Simulation summary

With r2SCAN+SOC, we obtain for Mg2NiH4 (space group C2/c) a undoped Seebeck coefficient (best conducting, 900 K) of -645 μV/K, a undoped Seebeck coefficient (second, 900 K) of -258 μV/K and a undoped Seebeck coefficient (third, 900 K) of -291 μV/K.
Calculations on BaMn2O3 (space group No. 71) with hybrid DFT (HSE06) yield an electronic permittivity of 4.27, a refractive index of 2.07, a birefringence of 0.017, a reflectance below the gap of 0.121 and an electronic polarisability of 10.6 Å³ per formula unit.
Calculations on B2 CdEr with DFT (r2SCAN) (remark: without LO-TO splitting) yield a top optical phonon of 113 cm⁻¹.
With DFT (r2SCAN), we obtain for rubidium iodate (space group No. 160) (remark: signs depend on the cell's orientation) a piezoelectric strain coefficient (d15) of -37.1 pC/N, a piezoelectric strain coefficient (d22) of 5.8 pC/N, a piezoelectric strain coefficient (d31) of -1.1 pC/N and a piezoelectric strain coefficient (d33) of -24.3 pC/N.